Calculated properties

According to r2SCAN molecular dynamics, the recoil ejection of Si(OH) from the surface of reconstructed a-SiO2 surface with OH (kick along the outward normal to the group Si(OH) as a whole, which has 3 Si-O bonds to the surface and whose Si lies 1.69 Å below the highest atom, 1.45 nm² cell at 0 K, one trajectory after a recoil of 25.65 eV) (remark: a learned potential made the glass) has a gain in potential energy (at 5.13 fs) of 2.92 eV, a gain in potential energy (at 10.38 fs) of 7.54 eV, a gain in potential energy (at 17.06 fs) of 11.34 eV, a gain in potential energy (at 24.55 fs) of 13.90 eV, a gain in potential energy (at 33.16 fs) of 15.98 eV and a gain in potential energy (at 43.54 fs) of 17.04 eV.
According to r2SCAN molecular dynamics, the recoil ejection of HfCl from the surface of initially bare monoclinic HfO2(-111), then modified (added HCl: 3.1 per nm²) (kick along the outward normal to the group HfCl as a whole, which has 5 Hf-O bonds to the surface and whose Hf lies 2.47 Å below the highest atom, 1.31 nm² cell at 0 K, one trajectory after a recoil of 25.35 eV) has a gain in potential energy (at 98.8 fs) of 13.38 eV, a gain in potential energy (at 119.8 fs) of 13.71 eV, a gain in potential energy (at 143.8 fs) of 15.71 eV, a gain in potential energy (at 173.8 fs) of 15.89 eV, a gain in potential energy (at 205.3 fs) of 16.93 eV and a gain in potential energy (at 238.3 fs) of 17.04 eV.
At the r2SCAN molecular dynamics level, one impact of a neutral 50 eV Ar atom on bare Si0.5Ge0.5(100), with buckled dimers (p(2×2)) (incident at 55° from the normal, on a line that passes 1.65 Å from Ge at the top and 1.99 Å from Ge 1.5 Å below the top, slab at 0 K, depths below the host's highest atom, negative above it) (remark: one trajectory, not a mean) shows a gain in potential energy (at 121.2 fs) of 8.31 eV, a gain in potential energy (at 162.3 fs) of 9.32 eV and a gain in potential energy (at 540.3 fs) of 5.96 eV.
According to r2SCAN molecular dynamics, one impact of a neutral 15 eV Ar atom on clean TiN(100) surface (incident along the normal, aimed at a point 0.1 Å from the highest atom, which is N, on a line that passes 0.10 Å from N at the top and 0.10 Å from Ti 2.2 Å below the top, slab at 0 K, depths below the host's highest atom, negative above it) (remark: one trajectory, not a mean) has a gain in potential energy (at 204 fs) of 4.91 eV.
According to r2SCAN molecular dynamics, the recoil ejection of F from the surface of (110) surface of aluminum, initially bare, with 13.3 fluorine atoms added per square nanometer (kick along the outward normal to the F atom, which has 1 F-Al bond to the surface and is outermost, 0.90 nm² cell at 0 K, one trajectory after a recoil of 9.392 eV) has a gain in potential energy (at 5.65 fs) of 1.30 eV, a gain in potential energy (at 11.98 fs) of 3.10 eV, a gain in potential energy (at 18.04 fs) of 4.36 eV, a gain in potential energy (at 26.5 fs) of 5.48 eV, a gain in potential energy (at 36.17 fs) of 6.15 eV and a gain in potential energy (at 48.54 fs) of 6.45 eV.
At the r2SCAN molecular dynamics level, the recoil ejection of Si from the surface of (100)-oriented Si slab with a 2×1 reconstruction and every dimer atom singly terminated by F (kick along the outward normal to the Si atom, which has 4 Si-Si bonds to the surface and lies 2.71 Å below the highest atom, 1.18 nm² cell at 0 K, one trajectory after a recoil of 13.61 eV) shows a gain in potential energy (at 55.36 fs) of 8.41 eV, a gain in potential energy (at 67.39 fs) of 9.06 eV, a gain in potential energy (at 78.66 fs) of 9.64 eV, a gain in potential energy (at 93.81 fs) of 9.93 eV and a gain in potential energy (at 110.54 fs) of 10.41 eV.